Simulation summary

formula	space group	method	remark	E_form [eV/atom]
beryllium mercury magnesium sulfide BeHgMg₂S₄	R3m, rhombohedral	HSE06	-	-1.05
GeSeSnTe	Cm, monoclinic	r2SCAN	doubtful: it includes the strain energy of another functional's geometry	-0.18
ordered V₃W₀.₅Mo₀.₅	Amm2, orthorhombic	HSE06	doubtful: it includes the strain energy of another functional's geometry	-0.06
La2TaNb3Co4	C222	PBEsol	-	-0.05
C₂LaNSc₂	P3̄m1, trigonal	HSE06	-	-0.37
S₂SeTeZn₄	I4̄2m, tetragonal	MACE-MPA-0 (machine-learned potential)	-	-0.67
magnesium lead tin sulfide MgPb₂SnS₄	P2/m, monoclinic	TM	-	-0.76
AlAs₂In₃Sb₂	Pmm2, orthorhombic	LDA	-	-0.15
S₂Se₄Ti₂Zr	P3m1, trigonal	rVV10	-	-1.27
Ag₂GeTe₄Zn	I4̄, tetragonal	MACE-MPA-0 (machine-learned potential)	-	-0.21
Sr-Sc-Pt-Ga compound SrScPt₂Ga₂	P3̄m1, trigonal	optB88-vdW	-	-1.01
hafnium nickel silicide HfNi₂Si₂	I4/mmm, tetragonal	LDA	-	-0.84